Calculated properties

Q: What does HSEsol give for monoclinic NbS4 (C2/m)?
A: The calculated lowest direct bandgap is 1.73 eV, the theoretical density is 3.08 g/cm^3 and the ΔE vs. competing phases is 24 meV per atom.
When NbS4 (amorphous) is measured, the density is 3.38 g/cm³ (mechanochemically prepared powder, gas pycnometry).

Task: estimate the DFT-r2SCAN result for tetragonal FeRh2 (I4/mmm).
Answer: net magnetization 1.8 μB per atom